DFT results

formula & symmetry & case & theory & result \\
\hline
LuScSi2O7 & No. 5 & neutral oxygen interstitial (O_i), supercell of 33 atoms & DFT (r2SCAN) & calculated max. energy gap near E_F 5.085 eV; calculated energy separation between the highest filled and lowest empty states 5.085 eV \\
Cs2O & - & (11-20) film, about 8 Å thick & HSE06@PBE & ionization potential (IP) 3.13 eV \\
MgAl(001) surface & No. 227 & 6.4 Å thin film & MEAM (force field) & surface energy γ 0.72 J m-2 \\
ordered Ga0.8Al0.2As(11-20) surface & No. 160 & 8.1 Å thin film & DFT (PBE) & average nearest-neighbour interatomic distance 2.469 Å; slab thickness between the outermost nuclei 6.635 Å; smallest interatomic separation 2.448 Å \\
marcasite-type ruthenium diantimonide(010) surface & No. 58 & 6.7 Å thin film & DFT (PBEsol) & work function Φ 4.73 eV \\
InGa3N2As2 & No. 42 & - & DFT (PBEsol) & near-Fermi-level density of states (DOS, window half-width ≈ 0.4 eV) 0.152 states/eV per atom; alloy formation enthalpy from the P-4m2 parent compounds Ga2NAs and In2NAs 2.248 meV per atom \\
TaSiC2 & P3m1 & neutral Ta interstitial, 36-atom cell & vdW-DF-cx & near-Fermi-level density of states (DOS, window half-width ≈ 0.4 eV) 0.331 states/eV per atom \\
ordered Ge0.75Si0.25(100) surface & No. 115 & H-terminated 13.9 Å slab & DFT (r2SCAN) & electron affinity χ 3.44 eV \\